[DFT (PBEsol)] (010)-oriented La3NTeSe surface (P2_1/m), 8.4-Å-thick slab: work function φ = 2.78 eV
[SCAN] Nb3C (Pmmn): electronic density of states near the Fermi level (within about 0.4 eV) = 0.521 states/eV per atom
[rVV10] BeHg3S4 (P1), aluminum substitutional on mercury (site 3 of 3), sublattice concentration 1/12 (remark: doubtful: it includes the strain energy of another functional's geometry): substitution energy = -2.50 eV
[hybrid DFT (HSE06)] Y3Au7Ga4 (P-1), neutral missing yttrium atom (site 1 of 2), supercell size: 28 atoms, reference: pure elements (remark: doubtful: it includes the strain energy of another functional's geometry): formation energy E_f = 2.97 eV
[OFR2] Sc3HfC2Sb2 (P3m1): electronic density of states near the Fermi level (within about 0.2 eV) = 0.479 states/eV per atom
[DFT (LDA)] In2BNP2 (P3m1), germanium substitutional on boron, sublattice concentration 1/4: electronic density of states near the Fermi level (within about 0.4 eV) = 0.143 states/eV per atom
[r2SCAN+D3(BJ)-ATM+SOC] LiCaGaF6 (P312), (11-20) surface, 10.2 Å film: EA = 2.66 eV
[PBEsol+DMFT] NbMo2Se6 (Cm): largest lasting magnetic moment of any d shell in the paramagnetic regime = 0.161 μ_B, highest instantaneous on-site magnetic moment of the d electrons = 1.772 μ_B, mass enhancement factor = 1.105
[hybrid DFT (HSE06)] BaGa4O7 (P63/m): atomic volume = 12.8 A^3/atom
[vdW-DF-cx] Ca5Ir3S6O6 (P-62m) (remark: doubtful: it includes the strain energy of another functional's geometry): heat of formation = -1.48 eV atom⁻¹
[DFT (PBEsol)] (100)-oriented ordered InP0.8As0.2 surface (I-4), 9.3-Å-thick slab: surface energy σ = 0.84 J m-2
[vdW-DF3-opt2] (101)-oriented LaSc5Zn4 surface (P4/mmm), 9.8-Å-thick slab: calculated VBM–CBM gap = 0.00 eV
[PET-MAD-S 1.6 (machine-learned potential)] (11-20)-oriented ordered K0.8Na0.2At surface (R-3m), 5.0-Å-thick slab: surface energy σ = 0.17 J m-2
[DFT (PBEsol)] (100)-oriented ThPt2B2C surface (I4/mmm), 5.7-Å-thick slab: electronic density of states near the Fermi level (within about 0.2 eV) = 0.591 states/eV per atom
[DFT (r2SCAN)] LaSc3O6 (R3): heat of formation = -3.82 eV atom⁻¹
[DFT (r2SCAN)] Cu2CdGeS2Te2 (Fmm2), neutral Ge-on-Te antisite, 32-atom cell: average outward movement of the atoms coordinating the defect site = -0.169 Å, maximum displacement of a host atom from its unrelaxed position = 0.286 Å
[PBEsol+DMFT] Na4MoN2O2 (P-1): largest lasting magnetic moment of any d shell in the paramagnetic regime = 0.047 μ_B, highest instantaneous on-site magnetic moment of the d electrons = 1.636 μ_B
[r2SCAN+SOC] CaMg5Sc4 (P4/mmm): electronic density of states near the Fermi level (within about 0.4 eV) = 0.955 states/eV per atom
[DFT (r2SCAN)] AlNbO4 (aluminum niobate) (C2/c) (remark: doubtful): average electron effective mass = 4.51 m0
[HISS+SOC] NaBaNb2O6 (Cmmm): electronic density of states near the Fermi level (within about 0.4 eV) = 0.162 states/eV per atom
[DFT (PBEsol)] CsLaTe2 (R3m): compression modulus = 26 GPa
[HSEsol] HfZr3Ta2N6 (Cm): electronic density of states near the Fermi level (within about 0.4 eV) = 0.275 states/eV per atom
[PET-MAD-S 1.6 (machine-learned potential)] La2NiGa10 (I4/mmm), neutral missing gallium atom (site 1 of 4), supercell size: 26 atoms, reference: pure elements: formation energy E_f = 0.45 eV
[DFT (PBEsol)] SrLa2Ag2Al7 (C2/m), lead substitutional on silver, sublattice concentration 1/6: electronic density of states near the Fermi level (within about 0.4 eV) = 0.393 states/eV per atom
[DFT (PBEsol)] (11-20)-oriented FeIr2Pd surface (R-3m), 6.7-Å-thick slab: magnetic moment = 0.66 μ_B/atom
[DFT (r2SCAN)] Ir4Zn3Si (I4/mmm): electronic density of states near the Fermi level (within about 0.4 eV) = 0.270 states/eV per atom
[DFT (PBEsol)] Pb2HgF6 (Immm), (001) surface, 12.2 Å film: surface energy σ = 0.26 J m-2
[EAM (force field)] Ta2W9Mo (P-3m1): elastic tensor component C44 = 133.5 GPa, Poisson's ratio νH in the Hill approximation = 0.293, longitudinal acoustic velocity (polycrystalline average) = 5.079 km s⁻¹, vt (polycrystal) = 2.749 km s⁻¹, Debye temperature from elastic constants = 361.4 K
[DFT (r2SCAN)] In5As3PSb (P1): atomic volume = 29.1 A^3/atom
[HSEsol] MnCo4Ni4, (100) surface slab, ca. 11 Å thick, in the ordered crystal's own setting: work function φ = 3.97 eV
[MVS] (001)-oriented Rb2K2OBr2 surface (I4/mmm), 8.6-Å-thick slab: ionization potential (IP) = 2.63 eV
[SCAN+rVV10] (110)-oriented VMoFe2 surface (P4/mmm), 5.8-Å-thick slab (remark: doubtful: it includes the strain energy of another functional's geometry): surface energy σ = 2.87 J m-2